Computed values

- dissociation of adsorbed N₂ into 2 N adatoms on Ir(111) with NH preadsorbed at 3.9 nm⁻², 1.03 nm² cell: optB88-vdW//rev-vdW-DF2 (remark: the same calculation in rev-vdW-DF2 missed its lab check on clean surfaces' barriers; the barrier may be far too high, as the path may not begin at the reactant's lowest pose; counts from the reactant's rearranged layer; the top may be too high, as its layer is in a higher form than the reactant's; the search may have missed a lower arrangement of the layer) transition-state energy relative to the gas-phase reactant 2.44 eV, ETS(covered) − ETS(clean), both relative to the gas phase 0.50 eV
- decomposition of surface-bound RuO₂ to surface-bound RuO and O on Ru(0001) already carrying 3.9 O adatoms per nm², 1.02 nm² cell: RPBE//rev-vdW-DF2 (remark: the layer rearranges into a higher form than its reference, and a lower one may exist; any barrier to entering the layer is left out) transition-state energy relative to the gas-phase reactant -2.37 eV